DFT results

Task: estimate the DFT-r2SCAN result for interstitial O atom in the vicinity of the a-Al2O3/a-InGa3Zn2O8 interface (4.4 Å into the amorphous InGa3Zn2O8 from interface 1, bonded to 1 In + 2 O at charge +2, bonded to 1 Ga + 1 In + 1 Zn at charge -2) (remark: one site in one model; shallow levels aren't counted; the defect moves or rebonds away from this site; its depth differs with its charge).
Answer: stable charge state at the a-InGa3Zn2O8 VBM 2 e and stable charge q with the Fermi energy at the amorphous InGa3Zn2O8 conduction-band edge -2 e